Simulation summary

With HSEsol, we obtain for a 2D sheet of SiP (two monolayers stacked with a 180° twist, phosphorus over hollow sites) an ionization energy of 6.0 eV.
Calculations on Ti2Nb2MoCo3 (P4mm) (2 + 2 superlattice) with r2SCAN meta-GGA yield a density of states within about 0.4 eV of the Fermi level of 0.640 states/eV per atom, a spin polarisation near the Fermi level of 36.03 % and a largest spin moment on one atom of 1.566 μB.
With PET-MAD-S 1.6 (machine-learned potential), we obtain for Zr2CN (P4/mmm) (1/1 superlattice) a shear modulus (Hill average) of 158.6 GPa, a Young's modulus (Hill average) of 380.9 GPa, a Poisson's ratio (Hill average) of 0.201, a longitudinal speed of sound in a polycrystal of 7.854 km/s, a transverse speed of sound in a polycrystal of 4.806 km/s and an elastic Debye temperature of 678.9 K.
With r2SCAN+D3(BJ), we obtain for a 2D sheet of VSe2H (bilayer, 180° twist, Se on top of H) a binding energy of the two layers of 0.416 J/m².
Calculations on CrAu5 (Cmmm) with MS0 yield a density of states within about 0.4 eV of the Fermi level of 0.424 states/eV per atom, a spin polarisation near the Fermi level of 22.10 % and a largest spin moment on one atom of 3.835 μB.
With LAK, we obtain for HfSnPb (C2/m) (2/2 superlattice) (remark: doubtful: it includes the strain energy of another functional's geometry) an energy of formation of 0.2 eV/atom.
Calculations on K2AlInSb2 (Cm) (1 + 1 superlattice) with sX-LDA yield a calculated band gap of 0.4 eV.
With r2SCAN meta-GGA, we obtain for Ba2Au2GaSn (P21/c) (2/2 superlattice) a density of states within about 0.4 eV of the Fermi level of 0.587 states/eV per atom.
Calculations on In2BiAs (P-4m2) with r2SCAN meta-GGA yield a volume of 33 Å³/atom.
Calculations on Y2CdAg (Fm-3m) with r2SCAN meta-GGA yield a calculated band gap of 0.0 eV.
With SCAN, we obtain for W6SnPb (Pm-3) (1/1 superlattice) a density of states within about 0.4 eV of the Fermi level of 0.510 states/eV per atom.
With DFT (PBEsol), we obtain for Cs2AuCuTeSe (Cm) (1 + 1 superlattice) a hole mass (harmonic mean over directions) of 0.398 m_e, a shear modulus (Hill average) of 5.33 GPa, a Young's modulus (Hill average) of 14.21 GPa, a highest zone-centre vibration of the computed cell of 296.3 cm⁻¹, a Poisson's ratio (Hill average) of 0.334 and a longitudinal speed of sound in a polycrystal of 2.037 km/s.